Calculated properties

According to r2SCAN+rVV10, the Cu monomer on Ru(0001) with a quarter of the first-layer atoms replaced by Pd (remark: the added element's arrangement is assumed) has a shortest distance to an Ru atom at the transition state of the lowest-barrier hop of 2.38 Å, a height above the topmost atom of the clean surface at the saddle point of the lowest-barrier hop of 1.87 Å, a net Bader charge at the saddle point of the lowest-energy hopping path of 0.12 e and an absolute Hirshfeld spin moment of the adatom at the saddle point of the easiest hop of 0.00 Bohr magnetons.